Crystal	Space group	Case	Functional	Result
CaFeO$_3$	No. 74	-	DFT-r2SCAN	cell volume per atom 10.6 Å^3/atom
LiO$_9$P$_3$Pb	No. 2	-	DFT-r2SCAN	optical dielectric constant calculated with r2SCAN 2.89
AlCu$_2$GaO$_4$	No. 12	(10$\bar{1}$)-oriented surface	DFT-r2SCAN	ionisation energy IE at the slab's level of DFT 5.06 eV; electron affinity calculated with the slab's functional 3.29 eV
−1.6%-strained AlSb with one Tl atom knocked off its site	-	-	VASP (LDA)	atomic displacement threshold energy (E$_d$) 8.73 eV; knock-on threshold electron energy 534 keV; energy stored in the Frenkel pair 3.69 eV; relaxation volume ΔV per pair -15.1 Å^3